Calculated properties

Q: What does vdW-DF3-opt2 give for Sr2RhCu (space group P63/mmc, No. 194)?
A: The D_calc is 4.70 g/cm3, the energy relative to the most stable decomposition products is -6 meV per atom and the total DOS at the Fermi energy is 0.53 per eV per atom.

Q: What does r²SCANh give for pyrochlore Lu2Pt2O7?
A: The theoretical bandgap is 2.96 eV.